| formula | system | functional | remark | ideal coercive field from the steepest point of the switching energy profile, forward [MV/cm] | backward intrinsic coercive field (maximum-slope estimate from the switching path) [MV/cm] |
|---|---|---|---|---|---|
| wurtzite GaN with B on 16.7% of the cation sites | (0001) film at -1% biaxial strain, one quasi-random Ga40B8N48 cell, uniform polarization reversal through the layered hexagonal structure | r2SCAN+rVV10 | this method missed its lab check; real films switch at far lower fields | 40.9 | 38.8 |
| polar orthorhombic (Pca21) Hf0.25Zr0.75O2 with Ge on 6.25% of the cation sites | stress-free, one quasi-random Zr23Hf7Ge2O64 cell, uniform polarization reversal with the polar and spacer layers swapping roles | DFT (PBEsol) | the same calculation in r2SCAN+rVV10 missed its lab check; another path to the same state is lower; real films switch at far lower fields | 11.0 | 11.3 |
| lanthanum-doped wurtzite GaN (25% of cation sites) | stress-free, one quasi-random Ga36La12N48 cell, uniform polarization reversal through the layered hexagonal structure | DFT (PBEsol) | the same calculation in r2SCAN+rVV10 missed its lab check; real films switch at far lower fields | 31.6 | 30.7 |
| Sc-doped polar orthorhombic ZrO₂ (Pca2₁) with Sc on 18.8% of cation sites and charge-compensating vacancies on 4.69% of O sites | stress-free, one quasi-random Zr26Sc6O61 cell, uniform polarization reversal with oxygen crossing the cation planes, through Pbcm | DFT (r2SCAN) | the same calculation in r2SCAN+rVV10 missed its lab check; a more distorted form of the stress-free polar phase is lower; real films switch at far lower fields | 16.5 | 16.2 |